Compound & System & Theory & Remark & Result \\
\hline
adsorption layer of CN on the molybdenum/nitrogen-terminated (001) facet of beta-phase Mo2N & 1.08 nm² of surface per periodic cell & rev-vdW-DF2 & the surface itself rearranges; at best metastable in rev-vdW-DF2; a forced packing, past saturation & surface work function at 14.8 adsorbates/nm² 9.28 eV; average Bader charge per adsorbate at a coverage of 14.8 nm⁻² -0.65 e \\
gallium nitride & Ga-site Mn, charge +2, spin 1, about C3v symmetry, nucleus: Ga with 4 N at 1.94 to 1.96 Å, 5.53 Å from the atom with the most spin, mean of 6 alike & hybrid DFT (HSE06) & the isotropic part lacks core polarization & A_iso(⁶⁹Ga) 0.89 MHz; dipolar hyperfine coupling T(⁶⁹Ga) (A∥ = A_iso + 2T) 0.14 MHz \\